r²SCAN run on monoclinic CsRbCuP (P2_1/m) finished: volume = 31.1 Å³ per atom